Calculated properties

Task: estimate the DFT-HSE06 result for a Ga-for-Zn substitution (next to 4 Ru and 8 Zn) in monoclinic Ag₂RuZn₅ (C2/m, No. 12) (site fraction 1/20) (remark: doubtful: the average over energy may be far from the value at the Fermi level itself, and can even change the other way).
Answer: DOS near EF (about ±0.4 eV) 0.290 states/eV per atom

Q: What does optB88-vdW give for a Mn-for-Mg substitution in tetragonal Au₃Ba₂MgZn₄ (P4̄m2, No. 115) (site fraction 1/4)?
A: The DOS near EF (about ±0.4 eV) is 0.522 states/eV per atom, the spin polarisation near the Fermi level is -7.70 %, the net spin magnetic moment per cell is 3.808 μB and the largest local spin magnetic moment μ_spin is 4.084 μB.

Q: What does DFT (LDA) give for a Ru-for-Al substitution in cubic Al₂Pd (Fm3̄m, No. 225) (site fraction 1/32) (remark: doubtful)?
A: The DOS near EF (about ±0.4 eV) is 0.404 states/eV per atom.

Task: estimate the DFT-HSE06 result for orthorhombic Sb₃Sc₂TeY₂ (Cmmm, No. 65).
Answer: DOS near EF (about ±0.4 eV) 0.265 states/eV per atom

Q: What does HISS give for a Zn-for-Cu substitution in tetragonal AuCuSi₂Sr (I4̄m2, No. 119) (site fraction 1/5)?
A: The DOS near EF (about ±0.4 eV) is 0.236 states/eV per atom.

Q: What does vdW-DF-C09 give for a neutral In-on-Au antisite in cubic Au₃In₄ (I4̄3d, No. 220) (cell size N_atoms = 28)?
A: The DOS near EF (about ±0.4 eV) is 0.342 states/eV per atom.

Q: What does DFT-r2SCAN give for Hf3VS4Se4 (Pm)?
A: The DOS near EF (about ±0.4 eV) is 0.288 states/eV per atom and the spin polarisation near the Fermi level is 68.46 %.

Q: What does DFT-HSE06 give for a Cd-for-Mg substitution (next to 2 Bi and 10 Mg) in hexagonal BiMg₁₄Mn (P6̄m2, No. 187) (site fraction 1/42)?
A: The DOS near EF (about ±0.4 eV) is 0.378 states/eV per atom, the spin polarisation near the Fermi level is -13.96 %, the net spin magnetic moment per cell is 13.37 μB and the largest local spin magnetic moment μ_spin is 4.643 μB.